Simulation summary

[PBEsol (partly with r2SCAN force constants) + T-matrix and Boltzmann transport] 4H-CSi (#186), Na_Si, 4H, Si(k) site, q = -3, defect concentration 1×10²⁰ cm⁻³, free-carrier scattering neglected, directionally averaged (remark: the same calculation in r2SCAN missed its lab check on dopants that give free carriers; the defect's scattering is probably a little low; from a small supercell, whose images affect the defect strongly): 200 K lattice thermal conductivity = 371 W/(m K), 400 K lattice thermal conductivity = 151 W/(m K), 600 K lattice thermal conductivity = 100 W/(m K)